First-principles data

compound	symmetry	method	energy of mixing from In4N2PAs and Al4N2PAs in the I-4 structure [meV/atom]
triclinic Al2In2N2PAs	P1	SCAN+rVV10	-16.42
AlIn3N2PAs	P1	DFT (LDA)	-7.490